First-principles data

compound, space group, case, method, remark, result
amorphous Ga-Zn oxide (Ga:Zn = 1:1), -, "Zn atom (neighbours O at 1.97, 2.00 and 2.00 Å; H at 1.57 Å; nearest metal Ga at 2.70 Å; 1.57 Å from the defect) at an O vacancy holding one H (charge -1; as H on metal; the missing O was bonded to 1 Ga and 3 Zn; nearest metals Zn at 1.7 Å, Ga at 1.7 Å, Zn at 1.8 Å, Zn at 2.1 Å and Zn at 3.7 Å)", r2SCAN ΔSCF, "not checked against measurements; a learned potential made the glass; it may ionize in a larger cell; metals trap two of the electrons; without the cell's charged background, about 0.2 eV higher per unit of positive charge", Zn 2p BE shift vs. mean Zn BE of the defect-free film -0.11 eV
"gallium zinc oxide (amorphous, 2 Ga per 1 Zn)", -, "Zn atom (neighbours O at 1.85, 1.93, 2.05 and 2.09 Å; nearest metal Ga at 2.68 Å), defect-free, quenched sample 8", LAK ΔSCF on r2SCAN geometries, not checked against measurements; a learned potential made the glass, Zn 2p BE shift vs. mean Zn BE of the defect-free film -0.17 eV
amorphous In-Ga-Zn oxide (In:Ga:Zn = 1:1:2), -, "Zn atom (neighbours O at 1.99, 2.00 and 2.01 Å; H at 1.60 Å; nearest metal Zn at 2.66 Å; 1.6 Å from the defect) at interstitial H (charge -1; as H on metal; nearest metals Zn at 1.6 Å, Zn at 1.9 Å, Ga at 2.5 Å, Zn at 2.6 Å and Ga at 3.0 Å)", LAK ΔSCF on r2SCAN geometries, "not checked against measurements; a learned potential made the glass; usually not the lowest form at this charge; without the cell's charged background, about 0.2 eV higher per unit of positive charge", Zn 2p BE shift vs. mean Zn BE of the defect-free film -0.01 eV
zinc blende GaP, -, "vacancy–zinc complex (VP–ZnGa), charge +2, atom: Zn with 3 P at 2.29 Å, part of the defect", PBEsol ΔSCF on r2SCAN geometries, "such values missed their lab check, which had only other elements; one k-point can split like atoms by about 0.3 eV", Zn 2p core-level shift with respect to Zn_Ga in the -1 charge state 1.34 eV
"indium zinc oxide (amorphous, 1 In per 2 Zn)", -, "Zn atom (neighbours O at 1.95, 1.96, 1.99 and 1.99 Å; nearest metal Zn at 2.91 Å), defect-free, quenched sample 7", HSE06 ΔSCF on r2SCAN geometries, not checked against measurements; a learned potential made the glass, Zn 2p BE shift vs. mean Zn BE of the defect-free film -0.16 eV
amorphous Ga-Zn oxide (Ga:Zn = 1:5), -, "Zn atom (neighbours O at 1.94, 1.98 and 2.05 Å; H at 1.66 Å; nearest metal Zn at 2.84 Å; 1.66 Å from the defect) at an O vacancy holding two H (charge 0; as two H on metals; the missing O was bonded to 2 Ga and 1 Zn; nearest metals Ga at 1.8 Å, Zn at 2.0 Å, Ga at 2.8 Å, Zn at 3.2 Å and Zn at 3.3 Å)", LAK ΔSCF on r2SCAN geometries, not checked against measurements; a learned potential made the glass; includes a lasting rearrangement of the glass, Zn 2p BE shift vs. mean Zn BE of the defect-free film 0.19 eV
bixbyite In₂O₃, Ia3̄, "zirconium–zinc complex (ZrIn–ZnIn), charge 0, on the In site with 6 O at 2.18 Å and the In site with 6 O at 2.13 to 2.23 Å, atom: Zn with 6 O at 2.10 to 2.33 Å, part of the defect", HSE06 ΔSCF on r2SCAN geometries, "such values missed their lab check, which had only other elements", Zn 2p core-level shift with respect to Zn_In in the -1 charge state 0.52 eV
"InGaZnO₄ (amorphous, quench rate = 3 K/ps)", -, "Zn atom (with a share of the trapped electrons; neighbours O at 1.98, 2.01 and 2.08 Å; nearest metal Ga at 2.50 Å; 1.42 Å from the defect) at an O vacancy with one H 2.4 Å away (charge -1; as H on metal; the missing O was bonded to 2 Ga and 1 Zn; the metals nearest to the vacant site are Zn at 1.4 Å, Ga at 1.4 Å, Ga at 2.0 Å, Zn at 3.4 Å and Zn at 3.7 Å)", LAK ΔSCF on r2SCAN geometries, "not checked against measurements; a learned potential made the glass; it may ionize in a larger cell; metals trap two of the electrons, and in HSE06 such forms are almost never as stable as charge +1; without the cell's charged background, about 0.2 eV higher per unit of positive charge", Zn 2p BE shift vs. mean Zn BE of the defect-free film -0.38 eV
a-InGaZnO (In:Ga:Zn = 1:1:4), -, "Zn atom (neighbours O at 1.97, 2.01 and 2.01 Å; H at 1.65 Å; nearest metal Zn at 2.57 Å; 1.65 Å from the defect) at an O vacancy holding one H (charge +1; as H on metal; the missing O was bonded to 1 In and 2 Zn; nearest metals Zn at 1.7 Å, Zn at 1.7 Å, Zn at 2.8 Å, In at 3.0 Å and In at 3.3 Å)", LAK ΔSCF on r2SCAN geometries, "not checked against measurements; a learned potential made the glass; includes a lasting rearrangement of the glass; without the cell's charged background, about 0.2 eV higher per unit of positive charge", Zn 2p BE shift vs. mean Zn BE of the defect-free film 0.22 eV
amorphous SiO₂ on an amorphous InGaZnO₄ substrate (structural model 2), -, Zn atom (bonded to 3 O at 1.93 to 2.09 Å and 1 N at 1.95 Å; bonded to the added N; 1.4 Å into the amorphous InGaZnO4 from the interface) at an O vacancy with added N (charge -1; 2.2 Å into the amorphous InGaZnO4 from the interface) in a stack, r2SCAN ΔSCF on HSE06 geometries, atoms' shifts narrowly missed their lab check; one small model of the interface; includes a wider rearrangement of the stack, defect-induced shift in the Zn 2p binding energy of the same atom -0.56 eV
amorphous In-Zn oxide (In:Zn = 1:5), -, "Zn atom (neighbours O at 1.91, 1.95, 1.98 and 2.02 Å; nearest metal Zn at 2.66 Å; 3.19 Å from the defect) at an O vacancy (charge +2; the missing O was bonded to 2 In and 2 Zn; nearest metals In at 2.2 Å, Zn at 2.2 Å, In at 2.4 Å, Zn at 2.5 Å and Zn at 3.2 Å)", LAK ΔSCF on r2SCAN geometries, "not checked against measurements; a learned potential made the glass; the structure isn't a minimum in HSE06; without the cell's charged background, about 0.2 eV higher per unit of positive charge", Zn 2p BE shift vs. mean Zn BE of the defect-free film 0.09 eV
cubic ZnSe, -, "vacancy–indium complex (VSe–InZn), charge -1, atom: Zn with 1 Zn at 2.48 Å and 3 Se at 2.51 to 2.90 Å, 2.0 Å from the defect", HSE06 ΔSCF on r2SCAN geometries, "such values missed their lab check, which had only other elements", Zn 2p core-level binding energy shift from the defect-free crystal -0.78 eV
"indium zinc oxide (amorphous, 2 In per 1 Zn)", -, "Zn atom (neighbours O at 2.00, 2.03, 2.10 and 2.13 Å; H at 1.91 Å; nearest metal In at 2.97 Å; 1.91 Å from the defect) at interstitial H (charge -1; as H on metal; nearest metals Zn at 1.9 Å, In at 2.0 Å, Zn at 2.1 Å, Zn at 2.8 Å and In at 3.3 Å)", r2SCAN ΔSCF, "not checked against measurements; a learned potential made the glass; usually not the lowest form at this charge; without the cell's charged background, about 0.2 eV higher per unit of positive charge", Zn 2p BE shift vs. mean Zn BE of the defect-free film -0.09 eV
"indium zinc oxide (amorphous, 1 In per 1 Zn)", -, metal with a share of the trapped electrons at an O vacancy holding one H (charge -1; with two electrons trapped on metals), HSE06 ΔSCF on r2SCAN geometries, "not checked against measurements; a learned potential made the glass; without the cell's charged background, about 0.2 eV higher per unit of positive charge; most sites may ionize in a larger cell; most sites are probably less stable than at charge +1", "average Zn 2p chemical shift at 7 zinc sites from the mean zinc binding energy in the defect-free film 0.04 eV; Zn 2p BE shift vs. the defect-free film's Zn mean (lowest of 7 Zn sites) -0.39 eV; maximum ΔEB(Zn 2p) over 7 Zn-occupied sites, referenced to the mean for Zn in the defect-free film 0.48 eV"
zinc blende GaAs, F4̄3m, "lithium–zinc complex (Liᵢ–Zn_Ga), charge 0, atom: Zn with 4 As at 2.43 to 2.50 Å and 1 Li at 2.79 Å, part of the defect", PBEsol ΔSCF on r2SCAN geometries, "such values missed their lab check, which had only other elements; one k-point can split like atoms by about 0.3 eV", Zn 2p core-level shift with respect to Zn_Ga in the -1 charge state 0.33 eV
"gallium zinc oxide (amorphous, 1 Ga per 2 Zn)", -, "Zn atom (neighbours O at 1.96, 1.97, 2.02 and 2.06 Å; nearest metal Zn at 2.86 Å; 3.05 Å from the defect) at interstitial H (charge +1; as a hydroxyl; nearest metals Zn at 2.3 Å, Zn at 2.4 Å, Ga at 2.6 Å, Zn at 2.7 Å and Zn at 3.1 Å)", LAK ΔSCF on r2SCAN geometries, "not checked against measurements; a learned potential made the glass; includes a lasting rearrangement of the glass; without the cell's charged background, about 0.2 eV higher per unit of positive charge", Zn 2p BE shift vs. mean Zn BE of the defect-free film 0.24 eV
a-InGaZnO (In:Ga:Zn = 5:1:6), -, "Zn atom (with a share of the trapped electrons; neighbours O at 1.95, 1.96 and 2.05 Å; nearest metal Ga at 2.65 Å; 1.91 Å from the defect) at an O vacancy holding one H (charge -1; as H on metal; the missing O was bonded to 1 In, 1 Ga and 2 Zn; nearest metals Ga at 1.5 Å, Zn at 1.9 Å, In at 2.0 Å, Zn at 2.7 Å and Zn at 2.8 Å)", r2SCAN ΔSCF, "not checked against measurements; a learned potential made the glass; it may ionize in a larger cell; metals trap two of the electrons, and in HSE06 such forms are almost never as stable as charge +1; without the cell's charged background, about 0.2 eV higher per unit of positive charge", Zn 2p BE shift vs. mean Zn BE of the defect-free film 0.29 eV
amorphous In-Ga-Zn oxide (In:Ga:Zn = 2:1:3), -, "Zn atom (neighbours O at 1.91, 1.92 and 2.09 Å; H at 1.67 Å; nearest metal Zn at 2.69 Å; 1.67 Å from the defect) at interstitial H (charge -1; as H on metal; nearest metals Zn at 1.7 Å, Zn at 1.7 Å, Zn at 2.5 Å, Zn at 2.7 Å and In at 3.0 Å)", LAK ΔSCF on r2SCAN geometries, "not checked against measurements; a learned potential made the glass; usually not the lowest form at this charge; includes a lasting rearrangement of the glass; without the cell's charged background, about 0.2 eV higher per unit of positive charge", Zn 2p BE shift vs. mean Zn BE of the defect-free film 0.21 eV
"indium zinc oxide (amorphous, 1 In per 3 Zn)", -, metal with a share of the trapped electrons at interstitial H (charge -1; with two electrons trapped on metals), HSE06 ΔSCF on r2SCAN geometries, "not checked against measurements; a learned potential made the glass; without the cell's charged background, about 0.2 eV higher per unit of positive charge; most sites may ionize in a larger cell; some sites include a lasting rearrangement of the glass; most sites are probably less stable than at charge +1", "average Zn 2p chemical shift at 20 zinc sites from the mean zinc binding energy in the defect-free film -0.20 eV; Zn 2p BE shift vs. the defect-free film's Zn mean (lowest of 20 Zn sites) -0.80 eV; maximum ΔEB(Zn 2p) over 20 Zn-occupied sites, referenced to the mean for Zn in the defect-free film 0.37 eV"
a-InGaZnO (In:Ga:Zn = 2:1:2), -, "Zn atom (neighbours O at 1.92, 1.97 and 2.14 Å; H at 1.61 Å; nearest metal Ga at 2.97 Å; 1.61 Å from the defect) at an O vacancy holding one H (charge -1; as H on metal; the missing O was bonded to 1 In, 1 Ga and 1 Zn; nearest metals Ga at 1.5 Å, Zn at 1.9 Å, In at 2.0 Å, Zn at 3.4 Å and Zn at 3.7 Å)", LAK ΔSCF on r2SCAN geometries, "not checked against measurements; a learned potential made the glass; it may ionize in a larger cell; metals trap two of the electrons, and in HSE06 such forms are almost never as stable as charge +1; without the cell's charged background, about 0.2 eV higher per unit of positive charge", Zn 2p BE shift vs. mean Zn BE of the defect-free film 0.27 eV
amorphous Al2O3 on amorphous InGaZn4O7, -, Zn atom (bonded to 4 O at 1.90 to 2.03 Å; 2.9 Å from the defect's centre; 5.3 Å into the amorphous InGaZn4O7 from the other interface) at interstitial H (charge +1; 6.9 Å into the amorphous InGaZn4O7 from the interface) in a stack, PBEsol ΔSCF on HSE06 geometries, atoms' shifts narrowly missed their lab check; one small model of the interface; atoms move off their sites, defect-induced shift in the Zn 2p binding energy of the same atom 0.66 eV; initial-state contribution to the Zn 2p core-level shift relative to the same atom without the defect 0.82 eV; final-state relaxation contribution to the Zn 2p BE shift vs. the same atom with no defect -0.16 eV
"gallium zinc oxide (amorphous, 5 Ga per 1 Zn)", -, nearest metal to an H on metal at interstitial H (charge -1), r2SCAN ΔSCF, "not checked against measurements; a learned potential made the glass; without the cell's charged background, about 0.2 eV higher per unit of positive charge; some sites include a lasting rearrangement of the glass; most sites probably have a lower form", "Zn 2p BE shift vs. the defect-free film's Zn mean (lowest of 6 Zn sites) -0.28 eV; maximum ΔEB(Zn 2p) over 6 Zn-occupied sites, referenced to the mean for Zn in the defect-free film 0.58 eV"
amorphous In₃GaZn₂O₈ with an amorphous HfO₂ overlayer, -, Zn atom (bonded to 4 O at 1.89 to 1.99 Å; 2.2 Å from the defect's centre; 5.0 Å into the amorphous In3GaZn2O8 from the interface) at interstitial H (charge +1; 3.2 Å into the amorphous In3GaZn2O8 from the interface) in a stack, PBEsol ΔSCF on HSE06 geometries, atoms' shifts narrowly missed their lab check; one small model of the interface, Zn 2p XPS peak shift toward higher binding energy from the average position inside the amorphous In₃GaZn₂O₈ before the defect is introduced 0.01 eV; Zn 2p initial-state shift with respect to the average binding energy in the interior of the amorphous In₃GaZn₂O₈ without the defect 0.12 eV; screening contribution to the Zn 2p binding-energy shift with respect to the average inside the a-In₃GaZn₂O₈ without the defect -0.11 eV
a-InGaZnO (In:Ga:Zn = 1:3:6), -, "Zn atom (neighbours O at 1.93, 1.93, 2.07 and 2.09 Å; nearest metal Zn at 2.71 Å; 3.06 Å from the defect) at interstitial H (charge +1; as a hydroxyl; nearest metals Zn at 2.5 Å, Ga at 2.7 Å, In at 2.8 Å, Zn at 3.0 Å and Zn at 3.1 Å)", r2SCAN ΔSCF, "not checked against measurements; a learned potential made the glass; without the cell's charged background, about 0.2 eV higher per unit of positive charge", Zn 2p BE shift vs. mean Zn BE of the defect-free film 0.63 eV